Formula; Case; Functional; Result
clean (111) surface of germanium in its 2×2 adatom reconstruction; "reaction SiH2Cl2(g) → SiH2Cl* + Cl* (dissociative adsorption; SiH2Cl goes to the Ge rest atom and Cl to the Ge adatom) at an adatom and the nearest rest atom (bare Ge and bare Ge), surface cell area 1.66 nm²"; r²SCAN+rVV10; "Si-Ge distance at the transition state (a bond that the reaction forms) 2.54 Å; Cl-Ge distance at the transition state (a bond that the reaction forms) 2.63 Å; Si-Cl distance at the transition state (a bond that the reaction breaks) 2.38 Å; lower bound on the transition state's imaginary frequency 124 cm-1"
H-covered Si(001)-2×1; reaction SiHCl(g) + H* → SiH2Cl* (insertion in a surface bond) at a surface Ge atom next to Ge, 2.36 nm² cell; r²SCAN+rVV10; "Si-Ge distance at the transition state (a bond that the reaction forms) 2.73 Å; Si-H distance at the transition state (a bond that the reaction forms) 1.50 Å; Ge-H distance at the transition state (a bond that the reaction breaks) 2.25 Å; lower bound on the transition state's imaginary frequency 577 cm-1"